First-principles data

α-quartz SiO2 (P3221), interstitial O next to interstitial O, charge -1, spin 1/2, about C1 symmetry, nucleus: O with 2 Si at 1.61 to 1.64 Å, 2.42 Å from the atom with the most spin; r2SCAN on HSE06 geometries; oxygen-17 quadrupole coupling constant (QCC): -5.35 MHz; integrated spin magnetization in the atom's Voronoi volume: 0.025 electrons
gold (Fm-3m, #225), in tension along [100], other stresses relaxed; DFT (r2SCAN) (remark: past the first instability in r2SCAN); ε_trans along [010] at ε_axial = +25%: -6.6 %; ε_trans along [010] at ε_axial = +27.5%: -6.9 %; ε_trans along [010] at ε_axial = +30%: -7.1 %; ε_trans along [010] at ε_axial = +32.5%: -7.3 %; ε_trans along [010] at ε_axial = +35%: -7.5 %; ε_trans along [010] at ε_axial = +37.5%: -7.7 %
cubic BAs (F-43m), W on B's site, charge -1, W relaxed off the site, like an interstitial beside a vacancy; DFT (PBEsol) (remark: rough, as its electronic state depends on the k-points); distance r(W–B) to the nearest B (counting atoms neighbouring W or its initial position): 2.13 Å; W–B distance for the 2nd to 3rd nearest B atoms among the neighbors of W and of its initial site: 2.16 Å; distance r(W–As) to the nearest As (counting atoms neighbouring W or its initial position): 2.45 Å; W–As distance for the 2nd to 3rd nearest As atoms among the neighbors of W and of its initial site: 2.47 Å; distance r(W–As) to the 4th–5th closest As (counting the neighbours of W and those of its starting position): 2.59 Å; 6th shortest W···As contact distance among As atoms adjacent to W or to its initial position: 2.61 Å
amorphous In-Ga-Zn-O (In:Ga:Zn = 1:3:6), Zn atom (neighbours O at 1.85, 1.88 and 1.91 Å; nearest metal Zn at 3.04 Å; 2.62 Å from the defect) at an O vacancy (charge +2; the missing O was bonded to 1 Ga and 3 Zn; nearest metals Ga at 2.1 Å, Zn at 2.4 Å, Zn at 2.4 Å, Zn at 2.6 Å and Zn at 2.9 Å); HSE06 ΔSCF on r2SCAN geometries (remark: not checked against measurements; a learned potential made the glass; includes a lasting rearrangement of the glass; without the cell's charged background, about 0.2 eV higher per unit of positive charge); zinc 2p core-level binding energy minus its mean value in the film without defects: 0.49 eV
Re (P63/mmc), Ru migration by the vacancy mechanism, on Re's site, paired with a vacancy of Re; optB86b-vdW on r2SCAN geometries (remark: not checked against measurements); migration barrier in all three dimensions: 1.91 eV; maximum saddle-point energy of the dopant-moving jumps, with the lowest dopant–vacancy pair as zero: 1.91 eV; solute–vacancy binding energy (positive = attractive): 0.03 eV
O-vacancy defect in an a-In-Ga-O film composition of In:Ga = 1:5 (atomic), 180-atom sample no. 4, Fermi level at the conduction band minimum, against ½O2; DFT (r2SCAN) (remark: a learned potential made the glass; not checked against measurements; corrected for the glass's own relaxation); formation energy of the most favorable site in the +2 charge state: 2.79 eV
atomic H adsorbed on β-Si3N4(0001) with 6.0 Si-H and 6.0 NH per nm², coverage 0.67 per nm²; r2SCAN+rVV10; Bader charge on the adsorbate (net, positive for electron loss): -0.01 e; vacuum energy level shift on adsorption: 0.04 eV; adsorbate magnetic moment, Hirshfeld spin analysis, magnitude: 0.76 μB
ε-TaN(10-11) surface reaction Ta(CH3O)2(ad) + H(ad) → Ta(CH3O)(ad) + CH3OH(ad) (N termination); harmonic transition-state theory on rev-vdW-DF2 (remark: this method missed its lab check on barriers; the saddle is only one stage's, and another may be higher; DFT didn't follow the whole path); log10 of the forward rate constant in s⁻¹ at 200 °C, per site at unit coverages: -16.9; log10 of the forward rate constant in s⁻¹ at 300 °C, per site at unit coverages: -11.4; log10 of the forward rate constant in s⁻¹ at 400 °C, per site at unit coverages: -7.6; 300 °C reverse rate constant per site at unit coverages, log10(k/s⁻¹): 4.0